Simulation summary

At the r²SCAN+rVV10 level, the reaction C5H10F3OSi* + H* → C5H11F3OSi at a full inhibitor layer of (dimethylamino)dimethyl(3,3,3-trifluoropropyl)silane (bound by SiMe2(C2H4CF3)(NMe2) + H* → SiC5H10F3* + C2H7N; 1.8 per nm²) on amorphous Al2O3 with 7.2 OH/nm² (1.11 nm² cell) (remark: one patch of a glass that a learned potential made; the slab has a lower form) shows a Bader charge of the reacting Al atom at the transition state of 2.58 e and a Bader charge of the reacting H atom at the transition state of 0.62 e.